Calculated properties

## 1 ML H(fcc)/Ru(0001), surface Ru atom (bonded to 2 H and 9 Ru; level with the adsorbate-free surface's top heavy atom; one of 3 alike) beside reacted (3-aminopropyl)triethoxysilane (turned into C9H24NO3Si (with H from the slab, with no bond to the surface)), coverage 0.63 per nm²
r²SCAN on r²SCAN+rVV10 geometries results
remark: other products may be lower
Bader charge of Ru (ground state): 0.08 e
Bader charge of Ru (with the core hole, counting its charge): -0.23 e